Calculated properties

Within r2SCAN shifted to the HSE06 gap, Ag2AlF5 in Cmcm is found to have a zero-frequency electronic refractive index of 1.59, an electronic dielectric constant of 2.54, a real part of the complex refractive index at 589 nm of 1.61, a long-wavelength refractive-index anisotropy of 0.028, a birefringence at a wavelength of 589 nm of 0.030 and an Abbe number of 52. Within r2SCAN+rVV10 shifted to the HSE06 gap, Ta3SeBr4Cl3 in P3m1 is found to have a zero-frequency electronic refractive index of 2.52, an electronic dielectric constant of 6.37, a real part of the complex refractive index at 589 nm of 2.30, a long-wavelength refractive-index anisotropy of 0.370, a birefringence at a wavelength of 589 nm of 0.226 and a direct absorption onset at α = 1 μm⁻¹ of 1.64 eV.